niobium phosphide in Fm-3m by SevenNet-l3i5 (machine-learned potential) => atomic volume 16.4 Å3/atom
TiNbN2 in C2/m by PBEsol => atomic volume 9.9 Å3/atom
Mg2GeZnO4 in Amm2, same cell size and shape as Mg2CdZnO4 by PBE => theoretical lowest direct band-gap energy E_dir 2.026 eV
Co7Zn5B3 in Pmma by PBE => unit cell dimension a 10.63 Å, unit-cell edge length b 2.691 Å, lattice constant c 10.96 Å
cadmium fluoride in P4_2/mnm by PBE0@PBE => theoretical bandgap 5.65 eV; vs experiment: CdF2 (cubic fluorite, Fm-3m): band gap 8.0 eV
silicon pyrophosphate in P6_3/m by LDA => wavenumber of the lowest-lying optical phonon at the Brillouin zone centre (negative if imaginary) 92.48 1/cm
SnSi11 in Cm by GFN1-xTB (tight binding) => atomic volume 22.6 Å3/atom
CeOS in F-43m by PBE => average electron effective mass 2.81 m₀
ordered Mg0.6Zn0.4Se in C2/m by MACE-MPA-0 (machine-learned potential) => ΔEf -0.91 eV per atom
Al6Ga2P7N in Cm, sheared by +4.5% between the [001] and [010] axes by PW91 => theoretical bandgap 0.60 eV
TaNbO5 in Pm by GLLB-SC => theoretical bandgap 3.90 eV
NbW3Se8 in Pmm2 by GFN1-xTB (tight binding) => electronic DOS in a window of about ±0.4 eV centered on the Fermi energy 0.357 states/eV per atom
NbW2SiGe5 in Cm by PET-MAD-S 1.6 (machine-learned potential) => B0 162 GPa
SrMnSi2O6 in C2/c by PBE+U => unit cell dimension a 10.13 Å, unit-cell edge length b 9.528 Å, lattice constant c 5.356 Å, β angle of the conventional unit cell 104.0 degrees
titanium orthosilicate in P2, ε_[010] = -3.6%, uniaxial by SCAN (remark: doubtful) => mh* (harmonic average over directions) 2.218 m₀
Hg2Mn2N in Cmmm, same cell size and shape as Mg2Mn2N by AM05 => electronic DOS in a window of about ±0.4 eV centered on the Fermi energy 0.725 states/eV per atom, largest on-site spin moment 3.778 Bohr magnetons
CdGe2SnO5 in P3m1, on the lattice of MgGe2SnO5 by LDA (remark: doubtful: it relaxed to a cell whose proportions differ from the given one's by over 8%) => electronic DOS in a window of about ±0.2 eV centered on the Fermi energy 0.128 states/eV per atom
La3YFe4O12 in Im-3m by PBEsol => ΔEf -2.45 eV per atom
CeCdCuO4 in I4mm, ε_[110] = +0.5%, uniaxial by r2SCAN => mean transverse strain ε_trans -0.135 %
Ti2MoIrSi4 in Pm, -4.5% biaxial strain in the (001) plane, other dimensions held by r2SCAN (remark: doubtful: the average over energy may be far from the value at the Fermi level itself, and can even change the other way) => electronic DOS in a window of about ±0.2 eV centered on the Fermi energy 0.389 states/eV per atom
CaRuO2S in P4/mmm by MACE-MPA-0 (machine-learned potential) => B0 83 GPa
CoSi in Fm-3m by PBEsol => ΔEf 0.02 eV per atom; vs experiment: CoSi (FeSi type, P213): formation enthalpy -24 kcal/mol
CdGeAs4P2 in P-6m2, 12 GPa by PBEsol => unit cell dimension a 3.461 Å, lattice constant c 12.86 Å, D_calc 6.804 g/cc, avg. NN distance rNN 2.511 Å, shortest center-to-vertex distance in the Ge coordination polyhedron 2.598 Å, maximum distance from Ge to its first-shell neighbors 2.598 Å
ordered Hf0.5Zr0.5Ta1.5Nb0.5C3 in Cm, ε_[001] = +1.5%, uniaxial by PBEsol => atomic volume 11.5 Å3/atom